First-principles data

In-Zn-O in the amorphous phase (In:Zn at. ratio 1:2), Zn atom (bonded to 5 O; to 4 O without the defect; 3.92 Å from the defect) at an O vacancy with one H 3.9 Å away (charge -1; as H on metal; the missing O was bonded to 1 In and 3 Zn; the metals nearest to the vacant site are In at 1.7 Å, Zn at 1.8 Å, In at 2.4 Å, In at 2.5 Å and Zn at 3.2 Å) by r2SCAN (remark: not checked against measurements; a learned potential made the glass; it may ionize in a larger cell; metals trap two of the electrons, and in HSE06 such forms are almost never as stable as charge +1; includes a lasting rearrangement of the glass; without the cell's charged background, about 0.2 eV higher per unit of positive charge; with the core hole its sign may differ) => Zn 1s binding energy shift in the initial-state approximation, relative to the Zn mean in the pristine film 0.07 eV, change in the atom's initial-state Zn 1s binding energy on introducing the defect -0.37 eV
amorphous phase of In-Ga-Zn-O with 1:1:2 cation stoichiometry, Zn atom (bonded to 4 O; 3.51 Å from the defect) at an O vacancy (charge 0; the missing O was bonded to 1 In, 1 Ga and 2 Zn; nearest metals Ga at 1.6 Å, In at 1.6 Å, Zn at 2.7 Å, Zn at 2.9 Å and Ga at 3.1 Å) by r2SCAN (remark: not checked against measurements; a learned potential made the glass; with the core hole its sign may differ) => Zn 1s binding energy shift in the initial-state approximation, relative to the Zn mean in the pristine film -0.37 eV, change in the atom's initial-state Zn 1s binding energy on introducing the defect 0.19 eV